DFT results

| Crystal | Case | Theory | Mean strontium-oxygen bond length to the surface before the kick [angstrom] | Bader charge on the kicked Sr atom before the kick [e] | avg. Bader charge (bonded O neighbors, pre-kick) [e] |
|---|---|---|---|---|---|
| bare tetragonal SrTiO3(001), TiO2-ended | recoil ejection of Sr from the surface, Sr atom 1.85 Å below the topmost atom, with 12 Sr-O bonds to the surface, recoil along the outward surface normal, 1.21 nm² cell, 0 K | r²SCAN | 2.76 | 1.62 | -1.25 |